Calculated properties

Q: What does r2SCAN+rVV10 give for C₁₀H₂₆IKN₂O₆ (space group P1̄)?
A: The magnitude of the N quadrupole coupling constant is 0.108 MHz, the N NQR frequency ν_NQR (highest line) is 0.095 MHz, the EFG tensor eigenvalue Vzz for I is -2.77 ×10²¹ V/m², the iodine electric field gradient (EFG) asymmetry parameter is 0.10, the magnitude of the I quadrupole coupling constant is 46.2 MHz and the I NQR frequency ν_NQR (highest line) is 13.8 MHz.

Q: What does DFT (r2SCAN) give for CrSbTe (space group P213)?
A: The magnitude of the Sb quadrupole coupling constant is 619 MHz, the Sb NQR frequency ν_NQR (highest line) is 186 MHz, the EFG tensor eigenvalue Vzz for Te is 27.8 ×10²¹ V/m² and the tellurium electric field gradient (EFG) asymmetry parameter is 0.00.

Task: estimate the r2SCAN+rVV10 result for KRuP (space group P4/nmm).
Answer: magnitude of the Ru quadrupole coupling constant 77.1 MHz, Ru NQR frequency ν_NQR (highest line) 23.1 MHz, EFG tensor eigenvalue Vzz for P -1.39 ×10²¹ V/m² and phosphorus electric field gradient (EFG) asymmetry parameter 0.00

Q: What does DFT (r2SCAN) give for ScMgZn₃ (space group Cmcm)?
A: The magnitude of the Mg quadrupole coupling constant is 2.27 MHz and the Mg NQR frequency ν_NQR (highest line) is 0.678 MHz.

Task: estimate the r2SCAN+rVV10 result for Cs₂NaRhBr₆ (space group P3̄m1).
Answer: magnitude of the Na quadrupole coupling constant 0.786 MHz, Na NQR frequency ν_NQR (highest line) 0.393 MHz, EFG tensor eigenvalue Vzz for Rh -0.055 ×10²¹ V/m², rhodium electric field gradient (EFG) asymmetry parameter 0.00, EFG tensor eigenvalue Vzz for Br 38.9 ×10²¹ V/m² and bromine electric field gradient (EFG) asymmetry parameter 0.08

Q: What does DFT (r2SCAN) give for LiPb₂InO₆ (space group R3)?
A: The magnitude of the In quadrupole coupling constant is 89.3 MHz and the In NQR frequency ν_NQR (highest line) is 14.9 MHz.

Q: What does DFT (r2SCAN) give for Zr₄GaGe (space group P4/mcc)?
A: The magnitude of the Ga quadrupole coupling constant is 29.0 MHz, the Ga NQR frequency ν_NQR (highest line) is 14.5 MHz, the EFG tensor eigenvalue Vzz for Ge is 13.7 ×10²¹ V/m², the germanium electric field gradient (EFG) asymmetry parameter is 0.00, the magnitude of the Ge quadrupole coupling constant is 65.1 MHz and the Ge NQR frequency ν_NQR (highest line) is 10.8 MHz.

Q: What does r2SCAN+U+rVV10 give for RbNiBr₃ (rubidium nickel tribromide) (space group P6₃/mmc)?
A: The magnitude of the Ni quadrupole coupling constant is 1.14 MHz, the Ni NQR frequency ν_NQR (highest line) is 0.572 MHz, the EFG tensor eigenvalue Vzz for Br is -17.4 ×10²¹ V/m², the bromine electric field gradient (EFG) asymmetry parameter is 0.53, the magnitude of the Br quadrupole coupling constant is 130 MHz and the Br NQR frequency ν_NQR (highest line) is 68.0 MHz.

Task: estimate the DFT (r2SCAN) result for RbBaPaO₄ (space group I4mm).
Answer: magnitude of the Ba quadrupole coupling constant 61.6 MHz, Ba NQR frequency ν_NQR (highest line) 30.8 MHz, EFG tensor eigenvalue Vzz for Pa -7.59 ×10²¹ V/m² and protactinium electric field gradient (EFG) asymmetry parameter 0.00

Q: What does r2SCAN+U give for garnet-type Ca₃Fe₂Ge₃O₁₂?
A: The magnitude of the O quadrupole coupling constant is 5.99 MHz and the O NQR frequency ν_NQR (highest line) is 1.76 MHz.

Task: estimate the r2SCAN+rVV10 result for LaGaSb2 (space group C2221).
Answer: magnitude of the Ga quadrupole coupling constant 26.2 MHz and Ga NQR frequency ν_NQR (highest line) 13.2 MHz

Q: What does r2SCAN+rVV10 give for Tl₂Zr(BO₃)₂ (space group R3̄m)?
A: The magnitude of the O quadrupole coupling constant is 3.27 MHz and the O NQR frequency ν_NQR (highest line) is 0.875 MHz.